Computed values

When orthorhombic KRbCl2F2 (Cmcm) is calculated with mBEEF, the energy relative to the composition-weighted average of RbClF and KClF in their I4/mmm forms is 6.235 meV atom⁻¹.